[r2SCAN with HSE06 band edges] La3AgO6 in P2/m, La on Ag's site, in equilibrium with the phases into which the crystal would decompose: defect formation energy E^f for a mid-gap Fermi level = 1.07 eV
[HSE06] Te2SO7 in Pmn21, (110) surface, ending in 2 O over O, from the bulk band edges: VBM depth below vacuum = 8.3 eV
[HSE06] 2H-WSe2 in P63/mmc, Ni on W's site (remark: further charges may be stable): charge-state transition level (+/0) referenced to the VBM = 0.16 eV, charge-state transition level (+/0) under the CBM = 1.36 eV, charge-state transition level (0/-) referenced to the VBM = 0.64 eV, charge-state transition level (0/-) under the CBM = 0.88 eV, charge-state transition level (-/2-) referenced to the VBM = 1.35 eV, charge-state transition level (-/2-) under the CBM = 0.17 eV
[r²SCAN] γ-Li3PS4, (010) facet, top layer Li2S2, then PS, from the bulk band edges: EA = 3.1 eV
[r2SCAN with HSE06 band edges] 2H-AgCoO2 in P63/mmc, No. 194, Ag-site Cd (Cd_Ag), at the allowed chemical potentials that minimize its formation energy (remark: further charges may be stable): formation energy at the VBM for charge state +1 = -0.61 eV
[r2SCAN+rVV10] monoclinic TiSe3 in P21/m, No. 11, (10-1) facet, top layer Se, then 2 Se: azimuthally averaged tensile surface stress = 0.1 N/m
[r2SCAN+rVV10] triclinic C10H13O11Pr in P-1, No. 2, (100) facet, top layer H (out of CH2O2), then H (out of 3 H), 2 O, half a layer of O, 2 H (out of 3 H), H, CHO2 (out of CH2O2) and O: γ_surf = 0.4 J/m²
[r2SCAN+U] V1.5Fe0.5O3 in C2/c, random alloy: average V–O bond length = 2.02 angstrom, average Fe–O bond length = 2.05 angstrom
[HSE06] monoclinic Zn2Si2As3P in C2, No. 5, Si-site Al (Al_Si): charge-state transition level (0/-) referenced to the VBM = 0.03 eV, charge-state transition level (0/-) under the CBM = 1.76 eV
[HSE06] h-BN in P63/mmc, No. 194, vacancy–N complex (v_B–N_B) (remark: N_B–v_B(+3) can rearrange into a lower defect; a lower state of N_B–v_B(+3) may be missing; N_B–v_B(+3) may not be converged; N_B–v_B(+2) may not be converged): charge-state transition level (3+/2+) referenced to the VBM = 0.11 eV, charge-state transition level (3+/2+) under the CBM = 5.44 eV
[r2SCAN with HSE06 band edges] cubic MgIn2S4 in Fd-3m, No. 227, In self-interstitial (In_i) (remark: further charges may be stable): PL FWHM (300 K, hole capture, initial charge +2) = 0.36 eV
[r2SCAN+rVV10] Ca2YRh in Amm2: E_form = -0.3 eV atom⁻¹
[r²SCAN] zinc-blende SiGe in F-43m, P on Ge's site next to Sn on Ge's site, an ordered alloy (remark: P_Ge–Sn_Ge(+1) can rearrange into a lower defect): lowest energy found at a separation of 5.55 Å relative to the nearest-neighbor pair (charge state +1) = 0.03 eV
[r2SCAN with HSE06 band edges] monoclinic Bi3In5S12 in C2/m, No. 12, Bi-site Pr (Pr_Bi), 4i site, fractional coordinates 0.32, 0, 0.77, growth regime where this defect forms most readily: defect formation energy E^f for a mid-gap Fermi level = 0.01 eV
[r²SCAN] Sc4GeS3 in I4/mmm, (001) surface, ending in Sc2GeS over Sc2S2: work function φ = 3.8 eV
[r2SCAN with HSE06 band edges] orthorhombic BaGa4O7 in Pmn21, No. 31, Ga-site Ni (Ni_Ga), site multiplicity 4, Wyckoff letter b, coordinates 0.25, 0.19, 0.48: unpaired-electron count n_unp at a net charge of +3 = 0.00, unpaired-electron count n_unp at a net charge of 0 = 3, unpaired-electron count n_unp at a net charge of -1 = 2